- RhCo<sub>2</sub>Pt<sub>3</sub> (space group P4/mmm, #123), -0.5% uniaxial deformation along [100]: MACE-MPA-0 (machine-learned potential) volume 14.0 Å³/atom
- Pb<sub>6</sub>SSe<sub>2</sub>Te<sub>3</sub> (space group C2/m, #12): PET-OMAD-S (machine-learned potential) volume 30.4 Å³/atom